Formula, Symmetry, System, Theory, Result
intermetallic MgNi11, P-3m1, transition: Curie, PBE force theorem, Curie-Weiss temperature by the force theorem 332 K; magnon bandwidth by the force theorem 430 meV; spin-wave stiffness by the force theorem 710 meV Å²
MnCo4P, Cmcm, transition: Curie, PBE force theorem, Curie-Weiss temperature by the force theorem 1053 K; magnon bandwidth by the force theorem 644 meV; spin-wave stiffness by the force theorem 457 meV Å²
lanthanum cobalt manganese oxide (La2CoMnO6), R-3, transition: Curie, PBE force theorem, Curie-Weiss temperature by the force theorem 466 K; magnon bandwidth by the force theorem 203 meV
NaCuFe2O4, P21, transition: Néel, PBE force theorem, Curie-Weiss temperature by the force theorem -1961 K; magnon bandwidth by the force theorem 333 meV; magnon speed by the force theorem 110.7 km/s